First-principles data

ωB97X-D3(BJ) run on gaseous SbCl2(NiPr2)⁻, doublet, anion of: dichloro(diisopropylamido)antimony finished: zero-point energy E_ZP = 5.364 eV
ωB97X-D3(BJ) run on gaseous Y(allyl)3⁺, doublet, cation of: tris(allyl)yttrium finished: zero-point energy E_ZP = 5.629 eV
ωB97X-D3(BJ) run on gaseous LaH(OiPr)2⁺, doublet, rearranged, cation of: hydridodiisopropoxolanthanum finished: zero-point energy E_ZP = 5.669 eV
ωB97X-D3(BJ) run on gaseous Cr(CO)4(NCMe)⁻, doublet, rearranged, anion of: (acetonitrile)tetracarbonylchromium finished: zero-point energy E_ZP = 2.185 eV
ωB97X-D3(BJ) run on gaseous RuH(hfac)(CO)2, name: dicarbonyl(hexafluoroacetylacetonato)hydridoruthenium finished: zero-point energy E_ZP = 2.574 eV
ωB97X-D3(BJ) run on gaseous AsMe2(OiPr)⁻, doublet, anion of: isopropoxydimethylarsine (remark: the ion is at best metastable) finished: zero-point energy E_ZP = 4.603 eV
ωB97X-D3(BJ) run on gaseous SMe⁺, singlet, rearranged, cation of: methanethiyl radical finished: zero-point energy E_ZP = 0.968 eV, lowest harmonic frequency = 850 cm-1, highest harmonic frequency = 3270 cm-1
ωB97X-D3(BJ) run on gaseous CoCp(SMe2), name: (cyclopentadienyl)(dimethyl sulfide)cobalt finished: zero-point energy E_ZP = 4.409 eV
ωB97X-D3(BJ) run on gaseous Pt(CO)3(SMe2)⁺, doublet, cation of: tricarbonyl(dimethyl sulfide)platinum finished: zero-point energy E_ZP = 2.764 eV
ωB97X-D3(BJ) run on gaseous Si(OMe)3(dmp), name: (3-dimethylaminopropyl)trimethoxysilane finished: zero-point energy E_ZP = 8.148 eV
ωB97X-D3(BJ) run on gaseous SbCl2(NEtMe), name: dichloro(ethylmethylamido)antimony finished: zero-point energy E_ZP = 3.094 eV
ωB97X-D3(BJ) run on gaseous PtMe3(NH2)⁺, doublet, cation of: amidotrimethylplatinum finished: zero-point energy E_ZP = 3.676 eV
ωB97X-D3(BJ) run on gaseous Cu(Me-amd)2⁻, singlet, rearranged, anion of: bis(N,N'-dimethylacetamidinato)copper finished: zero-point energy E_ZP = 7.139 eV
ωB97X-D3(BJ) run on gaseous BCl2(NiPr2), name: dichloro(diisopropylamino)borane finished: zero-point energy E_ZP = 5.581 eV
ωB97X-D3(BJ) run on gaseous Ti(GeH3)(NMe2)3⁺, doublet, cation of: tris(dimethylamido)(germyl)titanium finished: zero-point energy E_ZP = 7.438 eV
ωB97X-D3(BJ) run on gaseous SiCl3(hfac)⁺, doublet, cation of: trichloro(hexafluoroacetylacetonato)silane finished: zero-point energy E_ZP = 2.041 eV
ωB97X-D3(BJ) run on gaseous Al(OH)(Me-amd)2, name: bis(N,N'-dimethylacetamidinato)(hydroxo)aluminium finished: zero-point energy E_ZP = 7.586 eV
ωB97X-D3(BJ) run on gaseous Sc(NMe2)2(OH)⁻, doublet, anion of: bis(dimethylamido)(hydroxo)scandium finished: zero-point energy E_ZP = 4.697 eV
ωB97X-D3(BJ) run on gaseous Fe(C2Me2)(CO)4⁺, doublet, cation of: (2-butyne)tetracarbonyliron finished: zero-point energy E_ZP = 3.282 eV
ωB97X-D3(BJ) run on gaseous TiCl3(dmae), name: trichloro(2-dimethylaminoethoxo)titanium finished: zero-point energy E_ZP = 4.143 eV
ωB97X-D3(BJ) run on gaseous Sc(NH2)(NEtMe)2⁺, doublet, rearranged, cation of: amidobis(ethylmethylamido)scandium finished: zero-point energy E_ZP = 6.652 eV
ωB97X-D3(BJ) run on gaseous P(SiMe3)Cl2⁻, doublet, anion of: dichloro(trimethylsilyl)phosphine finished: zero-point energy E_ZP = 3.116 eV
ωB97X-D3(BJ) run on gaseous MoCl5(py)⁺, singlet, cation of: pentachloro(pyridine)molybdenum finished: zero-point energy E_ZP = 2.728 eV
ωB97X-D3(BJ) run on gaseous InMe2(iPr-amd), name: (N,N'-diisopropylacetamidinato)dimethylindium finished: zero-point energy E_ZP = 8.617 eV